Simulation summary

ordered Zr3Sn0.5Si0.5 in Pm-3, No. 200 | HSE06 | E_f: -0.34 eV atom⁻¹